When calcium trisulfide (P-42<sub>1</sub>m) is calculated with PBEsol, the bulk modulus B is 51 GPa.
We ran PBEsol on zirconium tantalum titanium silicide (ZrTaTiSi<sub>6</sub>) (P2) and found that its bulk modulus B is 163 GPa.
We ran PET-OMAD-S (machine-learned potential) on NbHf<sub>3</sub>CN<sub>3</sub> (Pm-3m) and found that its bulk modulus B is 263 GPa.
When Cu<sub>3</sub>CsSSe (P3m1) is calculated with PET-OMAD-S (machine-learned potential), the bulk modulus B is 18 GPa.
When magnesium aluminum nitride (Mg<sub>3</sub>AlN<sub>3</sub>) (P4/mmm) is calculated with PBEsol, the bulk modulus B is 106 GPa.
We ran PBEsol on the Ba-Mg-Cu compound Ba<sub>2</sub>MgCu (R3m) and found that its bulk modulus B is 14 GPa.
When calcium magnesium rubidium iodide (CaMgRb<sub>2</sub>I<sub>6</sub>) (Pm) is calculated with rVV10, the bulk modulus B is 16 GPa.
We ran PBEsol on the Ca-Mg-Bi compound CaMg<sub>5</sub>Bi<sub>4</sub> (P-3m1) and found that its bulk modulus B is 39 GPa.
When the Ti-Cu compound Ti<sub>5</sub>Cu (Cmmm) is calculated with HSE06, the bulk modulus B is 121 GPa.
When VFe2ZnN (P4/mmm) is calculated with MACE-MPA-0 (machine-learned potential) (remark: not the ground state), the bulk modulus B is 183 GPa.
We ran PET-OMat-S (machine-learned potential) on the Ni-Cu-In compound NiCuIn<sub>4</sub> (I422) and found that its bulk modulus B is 71 GPa.
We ran PBEsol on the V-Co compound V<sub>2</sub>Co (I4/mcm) and found that its bulk modulus B is 225 GPa.